Simulation summary

PET-MAD-S 1.6 (machine-learned potential) gives La2AgAu [Amm2] (remark: without LO-TO splitting) a highest zone-center phonon frequency of 124 cm-1. rev-vdW-DF2 predicts that CeSnO4 [P4/mmm] (-4.5% biaxial strain in the (001) plane, other dimensions held) (remark: without LO-TO splitting) has a highest zone-center phonon frequency of 622 cm-1. MACE-MPA-0 (machine-learned potential) predicts that W6Nb [R-3m] (remark: without LO-TO splitting) has a highest zone-center phonon frequency of 241 cm-1. PET-OMat-S (machine-learned potential) predicts that ZrMo4VN6 [R3] (remark: without LO-TO splitting) has a highest zone-center phonon frequency of 603 cm-1. SevenNet-l3i5 (machine-learned potential) predicts that AlZrSc [P4/nmm] (remark: without LO-TO splitting) has a highest zone-center phonon frequency of 294 cm-1. HSE06 gives PtMo3Nb4 [Pmmm] (ε_biax = +4.5% in the (001) plane) (remark: without LO-TO splitting) a highest zone-center phonon frequency of 256 cm-1. PBEsol gives TaNi6Sb [Cmmm] (remark: without LO-TO splitting) a highest zone-center phonon frequency of 272 cm-1. HISS predicts that BaSiF6 [R-3m] (+2% [0001] uniaxial strain) (remark: without LO-TO splitting) has a highest zone-center phonon frequency of 733 cm-1. PBEsol gives ZnHg2BeTe4 [R3m] (remark: without LO-TO splitting) a highest zone-center phonon frequency of 458 cm-1. EAM (force field) gives B20 AlPt (remark: without LO-TO splitting) a highest zone-center phonon frequency of 308 cm-1. r2SCAN+D3(BJ) gives ZrHfS3Se [Pm] (+2% strain along the [001] axis, no transverse cell relaxation) (remark: without LO-TO splitting) a highest zone-center phonon frequency of 315 cm-1. r2SCAN+D3(BJ) predicts that Hf2TaSe3Te3 [P3m1] (-3% biaxial strain in the (0001) plane) (remark: without LO-TO splitting) has a highest zone-center phonon frequency of 244 cm-1.